Computed values

Crystal  Space group  System  Method  Remark  Result
cleavage of adsorbed CH3CH2CH2CH2 into adsorbed CH3CH2CH2CH and one H adatom on the Si-terminated (021) face of TiSi2 in the C49 structure (lattice constants ordered a < c < b)  -  -  harmonic transition-state theory on r2SCAN+rVV10//rev-vdW-DF2  the same calculation in rev-vdW-DF2 missed its lab check on barriers  log₁₀ of the forward rate constant kf (s⁻¹) at 200 °C 3.7; log₁₀ of the forward rate constant kf (s⁻¹) at 300 °C 5.4; log₁₀ of the forward rate constant kf (s⁻¹) at 400 °C 6.6; log10 of the reverse rate constant in s⁻¹ at 300 °C, per site at unit coverages 8.4
β-Si3N4(0001) with 6.0 NH2 and 6.0 NH per nm²  -  reaction N-SiH2Cl* + N2H4 → N-SiH2(NHNH2)* + HCl (co-reactant's ligand exchange; following N-H* + SiH2Cl2 → N-SiH2Cl* + HCl; the grafted Si is bonded to one NH of the surface), 1.50 nm² cell  transition-state theory on r2SCAN+rVV10  this method missed its lab check on barriers; the products lie above the transition state  base-10 logarithm of the per-site rate (s⁻¹, per free site) of barrier crossing from the gas at 1 Torr and 100 °C -1.0; base-10 logarithm of the per-site rate (s⁻¹, per free site) of barrier crossing from the gas at 1 Torr and 200 °C -0.7; base-10 logarithm of the per-site rate (s⁻¹, per free site) of barrier crossing from the gas at 1 Torr and 300 °C -0.5; base-10 logarithm of the per-site rate (s⁻¹, per free site) of barrier crossing from the gas at 1 Torr and 400 °C -0.4; log10 of the rate coefficient in s⁻¹ for crossing the barrier out of the adsorbed state at 100 °C 4.4; log10 of the rate coefficient in s⁻¹ for crossing the barrier out of the adsorbed state at 200 °C 5.8
adsorbate-free monoclinic HfO2(-111)  -  one impact of a neutral 25 eV Ar atom, incidence ⊥ surface, O 0.80 Å off the incident axis at depth 1.2 Å, Hf 1.59 Å off it at depth 1.2 Å, slab T = 0 K, depth from the top host atom (+ below, − above)  r2SCAN molecular dynamics  one trajectory, not a mean  E_kin of the slab at 218 fs 9.20 eV; E_kin of the slab at 260 fs 8.52 eV
amorphous Ga2O3  -  O atom (bonded to 3 Ga; 3.61 Å from the defect) at interstitial H (charge -1; as a hydroxyl; nearest metals Ga at 2.5 Å, Ga at 2.6 Å, Ga at 2.6 Å, Ga at 2.7 Å and Ga at 3.0 Å)  r2SCAN meta-GGA  not checked against measurements; a learned potential made the glass; metals trap two of the electrons, and in HSE06 such forms are almost never as stable as charge +1; without the cell's charged background, about 0.2 eV higher per unit of positive charge; with the core hole its sign may differ  initial-state O 1s core-level binding energy shift relative to the O average in the defect-free film -0.34 eV; initial-state O 1s core-level shift (CLS) from the same atom's binding energy in the pristine structure -0.16 eV
polar orthorhombic (Pca21) HfO2 with La on 6.25% of the cation sites and Ta on 6.25% of the cation sites  -  (001) film, -2% biaxial strain, one Hf28La2Ta2O64 SQS  HSE06 on r2SCAN+rVV10 geometries  not checked against measurements  theoretical bandgap energy (counting any defect levels) 5.3 eV
a-InGaZnO (In:Ga:Zn = 1:1:4)  -  O atom (bonded to 1 In, 1 Ga and 1 Zn; 3.73 Å from the defect) at an O vacancy (charge 0; the missing O was bonded to 1 In, 1 Ga and 1 Zn; nearest metals In at 1.9 Å, Zn at 2.0 Å, Ga at 2.0 Å, Zn at 3.2 Å and Zn at 3.3 Å)  HSE06 on r2SCAN geometries  such values missed their lab check; a learned potential made the glass; it may ionize in a larger cell  nuclear quadrupole coupling constant C_Q of ¹⁷O 5.39 MHz
Si(111), with one H on each top Si atom  -  etch step H(g) → H (on its neighbour Si), with none of the surface's bonds parted (the first reaction of H• near the Si-Si back bond of (*Si)3SiH), 1.15 nm² cell  r2SCAN+rVV10  -  d_Si-H (new bond, product) 1.59 Å
W(NtBu)2(NMe2)2 adsorbed on a free monolayer of MoS2  -  adsorbed without dissociation, 0.72/nm²  ωB97M-V//r2SCAN+rVV10  not checked against measurements  Ead (negative values indicate attraction to the surface) -1.03 eV
CaPdAl  Pbcm  r2SCAN structure, axes c < a < b  r2SCAN + SOC + Boltzmann transport with a constant relaxation time  the same calculation in r2SCAN missed its lab check on Hall coefficients for a constant mean free path; so anisotropic that a polycrystal's value can lie far from the mean  ordinary Hall coefficient R0 at 295 K in a weak field parallel to a (negative for electron-like carriers) -0.011 ×10⁻¹⁰ m³/C; ordinary RH at 295 K (H ∥ b, low-field limit, negative if electron-like) -6.51 ×10⁻¹⁰ m³/C; low-field ordinary RH (295 K, H ∥ c) -8.05 ×10⁻¹⁰ m³/C; directionally averaged low-field Hall coefficient R0 at T = 295 K -4.86 ×10⁻¹⁰ m³/C
the reaction Cu(P(CH3)3)(Cp)* → Cu(cyclo[CCHCHCHCH])(P(CH3)3)* + H* on Al-terminated θ-CuAl2(001)  -  -  rev-vdW-DF2  -  d(C–H) at the transition state for the bond being cleaved 1.54 Å; TS imaginary mode frequency with a frozen slab (absolute value) 1157 cm⁻¹; q_Bader(ads) at the TS -1.69 e; ZPE correction to Ea,fwd -0.17 eV
gas-phase dissociation Rh(iPr-amd)(CO) → Rh(CO) + iPr-amd  -  iPr-amd: N,N'-diisopropylacetamidinato  r2SCAN-D4//ωB97X-D3(BJ)  not checked against measurements  bond strength (BDE, 0 K) 3.37 eV
rs-GaN with 50 cation% Sc  -  zero stress, one Ga24Sc24N48 special quasirandom structure (SQS)  HSE06 on r2SCAN+rVV10 geometries  the same calculation in r2SCAN+rVV10 missed its lab check  energy referenced to the wurtzite polymorph 130.5 meV per formula unit
a-InGaZnO (In:Ga:Zn = 4:2:3)  -  O atom (neighbours Zn at 1.80 Å (which has 3 O), In at 2.07 Å (6 O), In at 2.14 Å (6 O)), defect-free quenched configuration #1  r2SCAN ΔSCF  not checked against measurements; a learned potential made the glass  O 1s XPS binding energy shift vs. the mean over O atoms in the defect-free film 0.16 eV
Y-substituted polar orthorhombic Hf0.5Zr0.5O2 with Y on 6.25% of cation sites and 1.56% of the O sites vacant to compensate it  -  in-plane lattice fixed to the polar phase's (001) plane at -2% biaxial strain, most stable orientation of this phase, one Hf15Zr15Y2O63 special quasirandom structure  DFT (PBEsol)  not checked against measurements  shortest lattice parameter of the pseudocubic cell 4.949 Å; intermediate pseudocubic lattice constant 5.148 Å; longest cell edge in the pseudocubic setting 5.276 Å
Ru(EtCp) adsorbed on Ru(10-11)  -  -  rev-vdW-DF2  -  shortest bond between an Ru atom of the adsorbate and an Ru atom of the surface 2.48 Å; longest C-C bond length in the adsorbate 1.52 Å; longest intra-adsorbate Ru-C bond length 2.32 Å
methyl-terminated OSG (SiCOH) with Me/Si ≈ 0.33 (Si30C10O55H30 cell)  -  reaction Si-O + H2O → Si-OH + H-O of one molecule with one Si-O bond, representative scissile bond of 1.62 Å, attacked Si center 4-fold coordinated by O, departing O 2-fold by Si with a bond angle of 132°  r2SCAN on r2SCAN+rVV10 geometries  not checked against measurements; the glass is a bond-switching model  relative energy ΔE of the reactant complex (free gas + empty glass = 0) -0.34 eV
gaseous Si(OSiH3)3  -  -  ωB97M-V//ωB97X-D3(BJ)  -  2S+1 (ground state) 2
dissociation of adsorbed CH3 into CH2* and H* on Si-terminated NiSi2(111)  -  -  optB88-vdW//rev-vdW-DF2  the same calculation in rev-vdW-DF2 missed its lab check  forward activation barrier from the adsorbed reactant 1.93 eV
a free-standing (110) film of 8 cation layers cut from monoclinic (P21/c) ZrO2  -  with 3 × (O replaced by NH) on each face per 39 Å² cell  LDA on r2SCAN+rVV10 geometries  not checked against measurements; sensitive to the arrangement of H  absolute value of the vacuum-level discontinuity across the film 0.00 eV
*CH2C(C)NH2 → *CHC(C)NH2 + *H over Co(0001)  -  -  RPBE//rev-vdW-DF2  -  forward activation barrier from the adsorbed reactant 0.58 eV
a-InGaZnO (In:Ga:Zn = 1:1:2)  -  Zn atom (neighbours O at 1.83, 1.85 and 1.99 Å; nearest metal Ga at 2.75 Å; 2.39 Å from the defect) at an O vacancy (charge +2; the missing O was bonded to 1 Ga and 2 Zn; nearest metals Zn at 2.4 Å, Zn at 2.5 Å, Ga at 3.0 Å, Zn at 3.6 Å and Zn at 3.6 Å)  r2SCAN ΔSCF  not checked against measurements; a learned potential made the glass; without the cell's charged background, about 0.2 eV higher per unit of positive charge  Zn 2p XPS binding energy shift vs. the mean over Zn atoms in the defect-free film 0.76 eV
quartz (SiO2)  P3221, trigonal  B_Si–F_O pair, charge 0, C1 symmetry, local vibrational mode: the 5th highest of 5, in a phonon gap  r2SCAN meta-GGA  its lab check passed, but had no case like this; may lie within the host's longitudinal optical band  harmonic vibrational frequency 904 cm⁻¹; ω_harm (defect B: ¹¹B → ¹⁰B) 911 cm⁻¹
gas-phase ion-pair formation e⁻ + BCl(OiPr) → BCl⁻ + OiPr⁺ (rearranged) + e⁻  -  -  r2SCAN-D4//ωB97X-D3(BJ)  not checked against measurements  reaction threshold energy from thermochemistry at 0 K 9.92 eV
gas-phase reaction TaF4(NiPr2) → TaHF4 + iPrN=CMe2  -  -  CCSD(T)//PBE0-D3(BJ)  not checked against measurements  ΔrH(298 K) 201.5 kJ/mol
PtSi  Pnma  free-standing 0.6 nm thick (001) film, 8 atomic layers, both faces Si-terminated and cut 0.66 Å above the next Pt layer, 300 K, current along [100]  r2SCAN meta-GGA  not checked against measurements  Sharvin conductance per unit width with EF shifted by -0.2 eV 3.87 G₀/nm; Sharvin conductance per unit width with EF shifted by -0.1 eV 3.55 G₀/nm; Sharvin conductance per unit width with EF shifted by +0.1 eV 3.76 G₀/nm; Sharvin conductance per unit width with EF shifted by +0.2 eV 3.59 G₀/nm
the gas-phase dissociative electron attachment e⁻ + SiFClBr → SiFBr⁻ + Cl  -  -  CCSD(T)//ωB97X-D3(BJ)  not checked against measurements  reaction threshold energy from thermochemistry at 0 K 1.80 eV
gas-phase dissociative ionization e⁻ + AsEt → As⁺ + C2H5 + 2 e⁻  -  -  B2GP-PLYP-D3(BJ)//ωB97X-D3(BJ)  not checked against measurements; an atom's spin-orbit lowering may be too small  reaction threshold energy from thermochemistry at 0 K 11.88 eV
rutile SnO2  P42/mnm, tetragonal  point defect W_Sn, defect charge +2, conc. 1E20 cm-3, w/o free-carrier scattering, directional avg.  PBEsol (partly with r2SCAN force constants) + T-matrix and Boltzmann transport  the same calculation in r2SCAN missed its lab check on dopants that give free carriers; the defect's scattering is probably a little low; the change in the bonds probably reaches beyond the atoms calculated  relative decrease in lattice thermal conductivity κL at room temperature 30 %; increase in inverse thermal conductivity at room temperature 11 m K/kW
gas-phase reaction Si(CH3)3(OH) → Si(CH3)2(O) + CH4  -  -  r2SCAN+rVV10//PBE0-D3(BJ)  not checked against measurements  heat of reaction, ΔH, at 298 K 161.3 kJ/mol
gas-phase reaction AlCl2(dmp) → AlCl2 + dmp  -  dmp: 3-dimethylaminopropyl  r2SCAN-D4//PBE0-D3(BJ)  not checked against measurements  BDE at 298 K 434.9 kJ/mol
a-InGaZnO (In:Ga:Zn = 3:1:1)  -  O atom (bonded to 1 In, 1 Ga and 1 Zn; 2.86 Å from the defect) at an O vacancy holding one H (charge -1; as H on metal; the missing O was bonded to 3 In; nearest metals In at 1.8 Å, In at 2.0 Å, In at 2.5 Å, Zn at 2.6 Å and In at 3.6 Å)  LAK on r2SCAN geometries  such values missed their lab check; a learned potential made the glass; metals trap two of the electrons, and in HSE06 such forms are almost never as stable as charge +1  nuclear quadrupole coupling constant C_Q of ¹⁷O 4.53 MHz
AlRu  Pm-3m, cubic  (110) slab  RPBE//rev-vdW-DF2  not checked against measurements  surface energy σ 2.0 J m⁻²